Compound; Space group; System; Theory; Remark; Result
amorphous Al2O3 with 7.2 F per nm²; -; ligand transfer F* + AlCl3 → Cl* + AlFCl2, which hands Cl to a top Al atom (originally bonded to 2 O and 2 F), 1.11 nm² cell; RPBE//r2SCAN+rVV10; "not checked against measurements; one patch of a glass that a learned potential made; the surface is metastable, as it has a lower form"; "ΔE_ads before reaction (negative if bound) -0.92 eV; reaction energy ΔE = E(separated products) − E(separated reactants) 0.07 eV; reaction energy to the adsorbed products, referenced to the separated reactants, excluding desorption -0.79 eV; ΔE_des of the gaseous product 0.86 eV"
gas-phase abstraction by Cl from Ir(N,N'-dimethylacetamidinate)(CO)2, giving Ir(CH3NC(CH2)NCH3)(CO)2 + HCl; -; Me-amd: N,N'-dimethylacetamidinate; transition-state theory with Eckart tunneling on PBE0-D3(BJ)//ωB97X-D3(BJ); "not checked against measurements; overstated, as the saddle lies below the reactants; the pair may be trapped as a complex"; "log10 k_HPL at 100 °C (k in cm³/molecule/s) -9.4; log10 k_HPL at 200 °C (k in cm³/molecule/s) -9.4; log10 k_HPL at 300 °C (k in cm³/molecule/s) -9.4; log10 k_HPL at 400 °C (k in cm³/molecule/s) -9.6"
clean (110) surface of molybdenum; -; "band of the antisymmetric C-H stretch of CH3 bonded to three Mo (the lower in wavenumber of 2 such; one mode per cell) at the reacting site after the step AlMe3 → AlMe2* + Me*, 1.1 nm² cell"; r2SCAN+rVV10; "not checked against measurements; the product may have lower forms"; absolute IR intensity A per cell (E-field perpendicular to the surface) 0.0 km/mol
reaction CO* → C* + O* on Al-terminated D023-ZrAl3(110); -; -; harmonic transition-state theory on r2SCAN+rVV10//rev-vdW-DF2; "the same calculation in rev-vdW-DF2 missed its lab check on barriers; no saddle was found on the path"; "log10 k_fwd (s⁻¹) at 200 °C 8.6; log10 k_fwd (s⁻¹) at 300 °C 9.2; log10 k_fwd (s⁻¹) at 400 °C 9.7; lg(k_rev/s⁻¹) at 300 °C, site-normalised, unit coverages -5.2; log10 of the probability of reaction per surface impingement from the gas at 300 °C 0.0"
4H-SiC slab with a bare (11-20) face; -; "surface Si atom (bonded to 3 C, and to N of the adsorbate; 0.1 Å below the adsorbate-free surface's top heavy atom) beside reacted SiMe3(NMe2) (split into C4H12NSi (on C and Si) and CH3 (on Si)), coverage 0.93 per nm²"; PBEsol ΔSCF on r2SCAN+rVV10 geometries; "its lab check passed, but had no case like this; other products may be lower"; "Si 2p3/2 BE (vs. E_vac of the adsorbate-free surface, one-point calibration to experiment) 105.66 eV; binding energy offset of the silicon 2p3/2 photoemission peak from the substrate's own peak 0.09 eV"
monoclinic ZrO2; P21/c; Mn on Zr's site, net spin 4 μB at charge +1 and 3 μB at charge 0; r²SCAN; "the spin is unsure; the host also self-traps holes; from an extrapolated curve; such barriers missed their lab check, and real ones can be far lower"; "height of the crossing point above the initial-state minimum in the configuration coordinate diagram, hole capture at q = 0 0.16 eV; Eb (Marcus), hole capture, q = 0 0.17 eV"
amorphous Ga-Zn oxide (Ga:Zn = 1:5); -; "nearest metal to an H on metal at an O vacancy holding one H (charge -1; with two electrons trapped on metals)"; HSE06 ΔSCF on r2SCAN geometries; "not checked against measurements; a learned potential made the glass; some sites may ionize in a larger cell; some sites aren't minima in HSE06; most sites are probably less stable than at charge +1"; Zn 2p binding energy shift scatter (1σ, 19 sites where the selected atom is Zn) 0.31 eV
interstitial O near the interface of SiO2 on Si3N4; -; 5.8 Å into the amorphous SiO2 from interface 1, bonded to 1 O + 1 Si at charge 0, bonded to 2 Si at charge -2; r²SCAN; "one site in one model; one charge is only metastable; the defect moves or rebonds away from this site; its depth differs with its charge; the same calculation in HSE06 missed its lab check"; "E(0/-2) − EV, with EV of amorphous Si3N4 -0.38 eV; E(-1/-2) − EV, with EV of amorphous Si3N4 -1.20 eV"
hydrogenated amorphous silicon carbonitride (SiCN:H) with 21% H (modelled as Si46N32C26H28); -; reaction Si-N + H2 → Si-H + H-N of one molecule with one Si-N bond, at one 1.87 Å bond picked for a low transition state, with the attacked Si bonded to 3 N and 1 C, and the leaving N to 3 Si at angles of 108° and 133° to the bond; transition-state theory on r2SCAN+rVV10; "not checked against measurements; the glass is a bond-switching model; no tunnelling or back reaction"; "pre-exponential factor including the ZPE term at 25 °C (log10 of the value in s⁻¹) 13.5; pre-exponential factor including the ZPE term at 400 °C (log10 of the value in s⁻¹) 13.2; pre-exponential factor including the ZPE term at 900 °C (log10 of the value in s⁻¹) 13.0"
titanium trialuminide; I4/mmm; V_Ti–Br complex, Br next to 3 Ti and 9 Al, one Al atom moved from its own site to a site of Ti; r2SCAN+rVV10 on rescaled r2SCAN geometries; not checked against measurements; "binding energy Eb between the vacancy and the Br interstitial (zero-point vibrations omitted, positive if binding is favourable) 3.64 eV; zero-point-corrected vacancy binding energy E_bind of interstitial Br (ZPE from r2SCAN, positive when binding is favorable) 3.63 eV"
Si(001)-(2×1):H surface (termination intact outside the sites involved); -; band of the symmetric Ge-H stretch of GeH2 bonded to two Ge (one mode per cell) at the reacting site after the step Ge2H6(g) → Ge2H5* + H* (at the two atoms of one dimer (bare Ge and bare Ge)), 2.4 nm² cell; GGA-PBEsol; the product may have lower forms; wave number (harmonic) 2045 cm^-1
Al1 As4 In3; P-43m; lithium incorporated on the aluminum sublattice, an ordered alloy; r2SCAN+rVV10; -; Q_Bader(Li), q = -2 0.85 e
polar orthorhombic hafnium oxide; Pca21; native oxygen interstitial neighboring a native oxygen interstitial, charge +1, spin 1/2, about C1 symmetry, nucleus: O with 1 O at 1.43 Å and 3 Hf at 2.08 to 2.73 Å, part of the defect, 3.19 Å from the atom with the most spin; r2SCAN on HSE06 geometries; "this charge is never the stable one; the electron may be partly the host's own; in a test radical the isotropic part was over 25% off the all-electron value"; "¹⁷O isotropic hyperfine coupling constant -7.88 MHz; anisotropic part b of the ¹⁷O hyperfine interaction (A∥ = a_iso + 2b) -10.6 MHz"
fcc-Al(111)/B20-CoSi(001) interface; -; listed from the bottom up, matched at 15:5 surface cells, strained by up to 3%, each crystal's close-packed rows turned from the last one's by 3°; r²SCAN; an idealized interface; "interlayer spacing between the lower Al and the upper CoSi 2.40 Å; nearest-neighbour Al–Si distance from the lower Al to the upper CoSi 2.48 Å; nearest-neighbour Al–Co distance from the lower Al to the upper CoSi 2.32 Å"
Rh atom dissolved interstitially in amorphous MgAl2O4; -; charge +2, Fermi level at mid-gap, mean over cells' lowest sites; r²SCAN; "not checked against measurements; a learned potential made the glass"; "E_sol (ref. bulk Rh) 3.69 eV; solution energy relative to a free Rh atom -1.72 eV"
amorphous indium gallium oxide with an atomic In:Ga ratio of 1:5; -; "O atom (bonded to 1 In and 2 Ga; 3.50 Å from the defect) at interstitial H (charge -1; as a hydroxyl; nearest metals Ga at 2.2 Å, Ga at 2.4 Å, In at 2.7 Å, In at 3.0 Å and Ga at 3.2 Å)"; r²SCAN; "not checked against measurements; a learned potential made the glass; metals trap two of the electrons, and in HSE06 such forms are almost never as stable as charge +1; includes a lasting rearrangement of the glass; without the cell's charged background, about 0.2 eV higher per unit of positive charge; with the core hole its sign may differ"; "O 1s binding energy shift in the initial-state approximation, relative to the O mean in the pristine film 0.07 eV; O 1s binding energy shift in the initial-state approximation, relative to the same atom without the defect -0.09 eV"
Ti5Si3(0001) surface reaction H2O(ad) + O(ad) → 2 OH(ad) (Si/Ti termination); -; -; harmonic transition-state theory on RPBE//rev-vdW-DF2; "the program warned about an electronic state; the barrier may be too low, as DFT didn't follow the whole path"; lg(k_rev/s⁻¹) at 300 °C, site-normalised, unit coverages 4.6
a shorted capacitor of tetragonal (P4mm) KNbO3 (001) between LaO-ended LaNiO3(001) electrodes; -; 17 cation planes thick, ending in NbO2, cubic perovskite LaNiO3 strained to fit the film, started as one domain, polarity named as it started; r2SCAN+rVV10; "the same calculation in HSE06 missed its lab check; the film split into two opposed domains, so its polarization and field are only means; sensitive to the k-mesh; carriers spilled into the film in r2SCAN+rVV10, so barriers and fields reflect a pinned band edge, not the interface; rough, as the potential in the film isn't linear"; "electron Schottky barrier height with polarization pointing away from the interface -0.34 eV; electron Schottky barrier height with polarization pointing toward the interface -0.36 eV; hole barrier height for polarization directed away from the interface 2.31 eV; hole barrier Φh at the interface with positive bound polarization charge 2.33 eV"
diamond (carbon); -; sulfur substitutional neighboring a sulfur substitutional, charge +1, spin 1/2, about C2h symmetry, nucleus: S with 3 C at 1.67 to 1.73 Å and 1 S at 1.70 Å, part of the defect and with the most spin, mean of 2 alike; PBEsol on HSE06 geometries; -; "e²Qq/h of ³³S 10.5 MHz; net spin within the atom's Voronoi cell 0.198 electrons"
the reaction HCOOH* → HCO* + OH* on Ru(0001) precovered with 4.9 C2H5 per nm²; -; 1.02 nm² cell; harmonic transition-state theory on RPBE//rev-vdW-DF2; "the layer has a lower arrangement that the search missed; the search may have missed a lower arrangement of the layer; the reactant is unbound in this method, so this means little"; "log10 k_fwd (s⁻¹) at 200 °C 4.6; log10 k_fwd (s⁻¹) at 300 °C 6.0; log10 k_fwd (s⁻¹) at 400 °C 6.9"
gas-phase dissociation BMe2(SiMe3)⁺ → BMe(SiMe3)⁺ + CH3; -; -; ωB97M-V//ωB97X-D3(BJ); not checked against measurements; E_diss at 0 K 2.20 eV
a-InGaZnO (In:Ga:Zn = 1:4:1); -; O atom (neighbours Ga at 1.86 Å (which has 5 O), Ga at 1.89 Å (5 O), In at 2.11 Å (5 O)), defect-free, quenched sample 7; LAK ΔSCF on r2SCAN geometries; "not checked against measurements; a learned potential made the glass"; core-electron binding energy shift ΔCEBE of O 1s from the O mean in the defect-free film -0.28 eV
amorphous indium gallium oxide with an atomic In:Ga ratio of 2:1; -; O atom (bonded to 2 In and 1 Ga at 1.82 to 2.25 Å), defect-free, quenched sample 6; r2SCAN with semicore states; "such values missed their lab check; a learned potential made the glass"; NQCC C_Q for ¹⁷O 5.33 MHz
Sb2 cluster adsorbed on clean RuO2(110); -; unreacted with the surface; GGA-PBEsol; "the same calculation in r2SCAN+rVV10 missed its lab check; the slab's magnetism may be an artefact"; E(heaped or upright) − E(flat-lying) 2.24 eV
silicon carbodiimide nitride; Aea2; tantalum incorporated on the carbon sublattice; r2SCAN with HSE06 band edges; "spin-orbit coupling matters here, and is left out; less sure for a partly filled d or f shell; an unsure finite-size correction; the carriers may be the host's own; a charge may not be stable; the host's gap may be too narrow; this method missed its lab check"; "transition level ε(−2/−3) measured from the VBM 4.44 eV; transition level ε(−2/−3) measured down from the CBM 1.33 eV"
Ga on Si's site near the interface of pseudomorphic Si0.75Ge0.25 on Si(001); -; 2.0 Å into the Si from interface 1, at a site bonded to 4 Si; HSE06; one site in one model; "net magnetic moment (spin only) in charge state -1 0.00 μ_B; shortest bond distance from the Ga atom, to a neighbouring Si, charge state -1 2.384 Å; IAO partial charge on Ga (charge state -1) -0.26 e"
N-decorated V_O near the interface between amorphous HfO2 and monolayer WS2; -; 1.1 Å into the amorphous HfO2 from interface 1; HISS; "one site in one model; not checked against measurements"; N binding energy at fixed charge state q = +1 (free-atom reference, positive = bound) 4.48 eV
bare Ir(111); -; "surface Ir atom (bonded to 9 Ir, and to O of the adsorbate; 0.1 Å above the adsorbate-free surface's top heavy atom; one of 4 alike) beside the adsorbed product of the step MoO2Cl2 → MoOCl2* + O*, coverage 0.98 per nm²"; r2SCAN+rVV10; the product may have lower forms; "d_min(Ir–Ir) 2.66 Å; largest bonded Ir–Ir distance 2.84 Å; r(Ir_surf–O_ads) 2.14 Å"
magnesium-doped AlSb (F-43m) with a dopant concentration of 2.7×10²⁰ atoms/cm³ (1.56% of the aluminum replaced); -; periodic array of neutral dopants, at the undoped r2SCAN+rVV10 lattice, no spin-orbit coupling; LAK on r2SCAN geometries; not checked against measurements; "E_VBM − EF (pristine host, rigid bands, equal hole concentration) 0.115 eV; DOS(EF) of the pristine host under equivalent rigid-band hole doping 3.6e+21 per eV per cm³"
Cu; Fm-3m; cleavage through a sheet of Rh on Cu sites in the (100) plane, 3.92 Rh per nm² or 1 per 4 primitive cells of the plane, neutral cell, cut between atomic planes 1.79 Å apart; r2SCAN+rVV10 on r2SCAN geometries; the same calculation in r2SCAN missed its lab check; "segregation energy per Rh atom from the bulk to the relaxed fracture surface (negative for an embrittler) 0.38 eV; relative shift of the relaxed separation work from the pure-crystal value 5.9 %"
gaseous Sn(tBu)(NMe2)2; -; name: (tert-butyl)bis(dimethylamido)tin; binary-encounter-Bethe (BEB) theory on G0W0 levels//ωB97X-D3(BJ); not checked against measurements; incident electron energy at maximum ionization cross section 69 eV
Ti-doped monoclinic HfO2 (P21/c) with 12.5% of cation sites substituted; -; clamped to the polar phase's (111) plane at +2% biaxial strain, in its own lowest orientation, one quasi-random Hf28Ti4O64 cell; LDA; not checked against measurements; energy above the polar Pca2_1 film -22.6 meV per formula unit